Simulation summary

[r2SCAN] AlCa2S5Sc [Cmc2_1, orthorhombic]: EFG Vzz (Sc) = 0.58 ×10²¹ V/m², ηQ(Sc) = 0.12, Sc quadrupolar coupling magnitude = 3.10 MHz, highest Sc NQR frequency = 0.664 MHz, EFG Vzz (Al) = -1.64 ×10²¹ V/m², ηQ(Al) = 0.79
[r2SCAN] AgGe2LaS6 [C2/c, monoclinic]: EFG Vzz (Ag) = -17.1 ×10²¹ V/m², ηQ(Ag) = 0.08, EFG Vzz (La) = -8.95 ×10²¹ V/m², ηQ(La) = 0.53, La quadrupolar coupling magnitude = 44.6 MHz, highest La NQR frequency = 9.27 MHz
[r²SCAN+rVV10] K2HgTiS4 [I-4]: EFG Vzz (Ti) = 3.06 ×10²¹ V/m², ηQ(Ti) = 0.00, Ti quadrupolar coupling magnitude = 18.3 MHz, highest Ti NQR frequency = 3.92 MHz, EFG Vzz (S) = 6.94 ×10²¹ V/m², ηQ(S) = 0.29
[r2SCAN] Ga7Y3Zn2 [Cmmm, orthorhombic]: EFG Vzz (Zn) = -0.46 ×10²¹ V/m², ηQ(Zn) = 0.90, Zn quadrupolar coupling magnitude = 1.35 MHz, highest Zn NQR frequency = 0.362 MHz
[r2SCAN] GaSe8Ta4 [F-43m, cubic]: EFG Vzz (Ga) = 0.00 ×10²¹ V/m², EFG Vzz (Ta) = 3.06 ×10²¹ V/m², ηQ(Ta) = 0.00, Ta quadrupolar coupling magnitude = 234 MHz, highest Ta NQR frequency = 50.2 MHz
[r2SCAN] SmCoGa5 [P4/mmm]: EFG Vzz (Co) = -0.88 ×10²¹ V/m², ηQ(Co) = 0.00, Co quadrupolar coupling magnitude = 8.97 MHz, highest Co NQR frequency = 1.92 MHz
[r²SCAN+rVV10] Cs4LaCe3Se8 [R-3m]: EFG Vzz (La) = 4.87 ×10²¹ V/m², ηQ(La) = 0.00, La quadrupolar coupling magnitude = 24.3 MHz, highest La NQR frequency = 5.20 MHz
[r2SCAN] Bi2F4O [C2/c, monoclinic]: EFG Vzz (Bi) = -34.8 ×10²¹ V/m², ηQ(Bi) = 0.61, Bi quadrupolar coupling magnitude = 355 MHz, highest Bi NQR frequency = 57.3 MHz, EFG Vzz (O) = -1.55 ×10²¹ V/m², ηQ(O) = 0.71
[r2SCAN] F5FrRb4 [C2/m, monoclinic]: EFG Vzz (Fr) = 9.96 ×10²¹ V/m², ηQ(Fr) = 0.60
[r2SCAN] Ca2NSn [Cmcm, orthorhombic]: EFG Vzz (Sn) = -9.75 ×10²¹ V/m², ηQ(Sn) = 0.62, EFG Vzz (N) = -0.98 ×10²¹ V/m², ηQ(N) = 0.07, N quadrupolar coupling magnitude = 0.486 MHz, highest N NQR frequency = 0.373 MHz
[r2SCAN] Cu2FSe [C2/m, monoclinic]: EFG Vzz (Se) = 7.55 ×10²¹ V/m², ηQ(Se) = 0.31, EFG Vzz (F) = 5.90 ×10²¹ V/m², ηQ(F) = 0.25
[r2SCAN] As4La2Rh4Sr [Pmmm, orthorhombic]: EFG Vzz (Sr) = 2.29 ×10²¹ V/m², ηQ(Sr) = 0.27, Sr quadrupolar coupling magnitude = 16.9 MHz, highest Sr NQR frequency = 2.80 MHz, EFG Vzz (La) = 4.03 ×10²¹ V/m², ηQ(La) = 0.03
[r²SCAN+U+rVV10] Cl5FeTl3 [I422, tetragonal]: EFG Vzz (Fe) = 19.7 ×10²¹ V/m², ηQ(Fe) = 0.20
[r²SCAN+rVV10] C8Cs4N8S8U [P4/n, tetragonal]: EFG Vzz (Cs) = 6.56 ×10²¹ V/m², ηQ(Cs) = 0.65, Cs quadrupolar coupling magnitude = 0.544 MHz, highest Cs NQR frequency = 0.111 MHz
[r2SCAN] MgAgZnGa2 [Cmcm]: EFG Vzz (Mg) = 0.95 ×10²¹ V/m², ηQ(Mg) = 0.92, Mg quadrupolar coupling magnitude = 4.57 MHz, highest Mg NQR frequency = 1.22 MHz, EFG Vzz (Ag) = 4.65 ×10²¹ V/m², ηQ(Ag) = 0.81
[r²SCAN+rVV10] AuF6Ru [C2/m, monoclinic]: EFG Vzz (Ru) = 8.03 ×10²¹ V/m², ηQ(Ru) = 0.37, Ru quadrupolar coupling magnitude = 89.3 MHz, highest Ru NQR frequency = 26.1 MHz